First-principles data

AgHg2InTe3Se [Cm]; LAK (remark: doubtful: it includes the strain energy of another functional's geometry); ΔH_mix relative to AgHg2InSe4 (I-42m) and AgHg2InTe4 (I-42m): 5.743 meV atom⁻¹